Simulation summary

Within DFT (r2SCAN), YPd4AgHg [I-4m2] is found to have a formation enthalpy of -0.5 eV per atom.
Ta6B4C5 [P-3m1] was studied in DFT (r2SCAN), where its formation enthalpy equals -0.5 eV per atom.